At the r2SCAN+rVV10 level, La4S3 (R-3m) shows a colour CIELAB (L*) of 66, a colour CIELAB (a*) of 16, a colour CIELAB (b*) of 16 and a colour CIELAB (C*) of 23. According to r2SCAN, PtZn₅ (P6̄2m) has a colour CIELAB (L*) of 79, a colour CIELAB (a*) of 4, a colour CIELAB (b*) of -4 and a colour CIELAB (C*) of 5. According to r2SCAN, Cu2SnO3 (Imm2) has a colour CIELAB (L*) of 52, a colour CIELAB (a*) of -1, a colour CIELAB (b*) of 8 and a colour CIELAB (C*) of 8. At the r2SCAN level, AgIn4Sn (Fddd) shows a colour CIELAB (L*) of 94, a colour CIELAB (a*) of 0.00, a colour CIELAB (b*) of 0.00 and a colour CIELAB (C*) of 0.00. At the r2SCAN level, Ti6N5 (C2/m) shows a colour CIELAB (L*) of 86, a colour CIELAB (a*) of 0.00, a colour CIELAB (b*) of 6 and a colour CIELAB (C*) of 6. According to r2SCAN, CaY₃Pt₂ (Pmc2₁) has a colour CIELAB (L*) of 77, a colour CIELAB (a*) of 1, a colour CIELAB (b*) of 16 and a colour CIELAB (C*) of 16. According to r2SCAN, HfNiCuAl (P3̄m1) has a colour CIELAB (L*) of 74, a colour CIELAB (a*) of -2, a colour CIELAB (b*) of 0.00 and a colour CIELAB (C*) of 2. According to r2SCAN, MgZrNi₄ (F4̄3m) has a colour CIELAB (L*) of 78, a colour CIELAB (a*) of 6, a colour CIELAB (b*) of 1 and a colour CIELAB (C*) of 6. At the r2SCAN level, Mg₂NiAs₂ (P6₃/mmc) shows a colour CIELAB (L*) of 70, a colour CIELAB (a*) of 2, a colour CIELAB (b*) of -2 and a colour CIELAB (C*) of 3. According to r2SCAN, Pa₃Hg (P4/mmm) has a colour CIELAB (L*) of 85, a colour CIELAB (a*) of 0.00, a colour CIELAB (b*) of 2 and a colour CIELAB (C*) of 2. At the r2SCAN level, Y5Ni2Bi (I4/mcm) shows a colour CIELAB (L*) of 75, a colour CIELAB (a*) of 3, a colour CIELAB (b*) of 7 and a colour CIELAB (C*) of 8. At the r2SCAN level, ZrCoBN (P4/nmm) shows a colour CIELAB (L*) of 73, a colour CIELAB (a*) of 2, a colour CIELAB (b*) of -2 and a colour CIELAB (C*) of 3. At the r2SCAN level, Pt₂GaAl₃ (Pmc2₁) shows a colour CIELAB (L*) of 76, a colour CIELAB (a*) of 3, a colour CIELAB (b*) of -1 and a colour CIELAB (C*) of 3. According to r2SCAN, Ca4Ni2Ga3 (C2/m) has a colour CIELAB (L*) of 79, a colour CIELAB (a*) of 1, a colour CIELAB (b*) of 5 and a colour CIELAB (C*) of 5. At the r2SCAN level, ZrCrSi (P4/nmm) shows a colour CIELAB (L*) of 77, a colour CIELAB (a*) of -3, a colour CIELAB (b*) of 8 and a colour CIELAB (C*) of 8. At the r2SCAN level, ZrPd₅Pt₂ (Pbam) shows a colour CIELAB (L*) of 84, a colour CIELAB (a*) of 0.00, a colour CIELAB (b*) of 5 and a colour CIELAB (C*) of 5.